DFT results

* Pt5Ag [C2/m]: LDA density of states within about 0.2 eV of the Fermi energy 1.266 states/eV per atom